Crystal; Space group; System; Method; Result
CrMoO6; -; sheet; DFT (LDA); DOS within ~0.2 eV of EF 0.132 states/eV per atom
NbRuN2; P-6; at 1.5 GPa; DFT-PBEsol; "unit-cell edge length a 5.105 Å; unit-cell edge length c 5.702 Å; ρ_calc 8.592 g cm⁻³; average distance from each atom to its closest neighbor 2.010 Å; minimum first-shell coordination distance d_min of Nb 2.126 Å; distance from Nb to its farthest first-shell neighbor 2.151 Å"